At the r2SCAN+rVV10 shifted to the HSE06 gap level, orthorhombic ordered ZrSe0.5S1.5 (space group Pmn2_1) shows a n (E ∥ a, λ = 589 nm) of 4.08, a refractive index along the b axis at 589 nm of 4.06 and a refractive index at 589 nm for light polarized along c of 2.99. At the DFT-r2SCAN level, YMg3Sn6 (space group P21/m) shows a maximum ρλ over the transport axes of 72.0 ×10⁻¹⁶ Ω m². At the DFT-r2SCAN level, Sc2PdPt3Si4 (space group P-4m2) shows a shear modulus μ of 32.9 GPa, an elastic modulus of 92.6 GPa, a lateral contraction ratio ν of 0.41, a density of 9.14 g cm⁻³, a K of 159 GPa and a universal elastic anisotropy index of 1.6. According to DFT-r2SCAN, Ba3ScTa2O9 (space group P-3m1) has a shear modulus μ of 99.1 GPa, an elastic modulus of 249 GPa, a lateral contraction ratio ν of 0.26, a density of 7.67 g cm⁻³, a K of 170 GPa and a universal elastic anisotropy index of 0.04. According to r2SCAN+rVV10, orthorhombic ordered Rb0.5K0.25Na0.25Cl (space group Imma) has a computed smallest direct band-gap energy E_g,dir of 5.49 eV. At the r2SCAN+rVV10 level, LaPdTe (space group P-6m2) shows an elastic stiffness constant C11 of 160 GPa, an elastic stiffness constant C12 of 92.8 GPa, an elastic stiffness constant C13 of 54.8 GPa, an elastic stiffness constant C33 of 100 GPa and an elastic stiffness constant C44 of 45.5 GPa. According to r2SCAN+rVV10, KIrHCl6 (space group P1) has a formation enthalpy of -1.02 eV/atom. At the DFT-r2SCAN level, monoclinic ordered CaSe0.2S0.8 (space group C2/m) shows an elastic stiffness constant C46 of -7.5 GPa. At the r2SCAN+rVV10 level, orthorhombic Ho5Bi3 (space group Pnma) shows an average Bader charge of Ho of 1.10 e and an average Bader charge of Bi of -1.84 e. According to r2SCAN+rVV10, monoclinic La3AsPO (space group P2_1/m) has an elastic stiffness constant C11 of 103 GPa, an elastic stiffness constant C12 of 55.3 GPa, an elastic stiffness constant C13 of 30.8 GPa, an elastic stiffness constant C22 of 134 GPa, an elastic stiffness constant C23 of 22.1 GPa and an elastic stiffness constant C33 of 110 GPa. According to DFT-r2SCAN, Rb3Ba2NpO6 (space group C2/m) has a shortest Np–O bond length of 2.17 Å, a shortest Ba–O bond length of 2.69 Å and a shortest Rb–O bond length of 2.85 Å. At the r2SCAN+rVV10 level, tetragonal CuIn4AlSe8 (space group P-42m) shows an average electron effective mass of 0.15 m0. At the DFT-r2SCAN level, tetragonal SrNiS2 (space group P4/nmm) shows a main component V_zz of the EFG tensor at Sr of 3.22 ×10²¹ V/m², an asymmetry parameter of the electric field gradient at Sr of 0.04, a magnitude of e²qQ/h at the Sr site of 23.8 MHz, a Sr NQR frequency ν_NQR (highest line) of 3.96 MHz, a main component V_zz of the EFG tensor at Ni of -3.83 ×10²¹ V/m² and an asymmetry parameter of the electric field gradient at Ni of 0.08. At the r2SCAN+rVV10 level, tetragonal BiInSn2Te4 (space group I-4m2) shows a computed energy band gap of 0.00 eV. At the r2SCAN+U level, Na2CoH2F8 (space group C2/m) shows a local magnetic moment on Co of 0.85 μ_B. At the DFT-r2SCAN level, triclinic Na2Nb4O7(SeO3)4 (space group P-1) shows a mean atomic volume of 14.4 Å^3/atom.